Computed values

compound & symmetry & system & experimental value & functional & result \\
\hline
wolframite InNbO4 & - & - & - & DFT-r2SCAN & density ρ 6.22 g/cm^3; energy relative to the most stable decomposition products -54 meV per atom; cohesive energy 5.85 eV atom⁻¹ \\
DyCuSn2 & #63 & - & - & DFT-r2SCAN & density ρ 8.52 g/cm^3; energy relative to the most stable decomposition products 125 meV per atom; N(EF) 0.30 per eV per atom \\
Ta3W2Os & #65 & - & - & DFT-r2SCAN & density ρ 18.49 g/cm^3; energy relative to the most stable decomposition products 6 meV per atom; cohesive energy 8.23 eV atom⁻¹; N(EF) 0.44 per eV per atom \\
Nd4Au2O9 & Pbcn & no spin & - & DFT-r2SCAN & density ρ 8.38 g/cm^3 \\
ilmenite NaSbO3 & #148 & - & density = 4.82 g/cm³ (brizziite, specific gravity) & DFT-r2SCAN & density ρ 4.94 g/cm^3; energy relative to the most stable decomposition products -86 meV per atom; cohesive energy 4.22 eV atom⁻¹ \\
Ca4Ni3In16 & #25 & - & - & DFT-r2SCAN & density ρ 6.74 g/cm^3; energy relative to the most stable decomposition products 24 meV per atom; cohesive energy 3.00 eV atom⁻¹; N(EF) 0.36 per eV per atom \\
Ta5W2 & #139 & - & - & DFT-r2SCAN & density ρ 17.40 g/cm^3; energy relative to the most stable decomposition products 10 meV per atom; cohesive energy 8.02 eV atom⁻¹; N(EF) 0.97 per eV per atom \\
Zr4TlC3 & #166 & - & - & DFT-r2SCAN & density ρ 7.96 g/cm^3; energy relative to the most stable decomposition products 8 meV per atom; cohesive energy 6.85 eV atom⁻¹; N(EF) 0.22 per eV per atom \\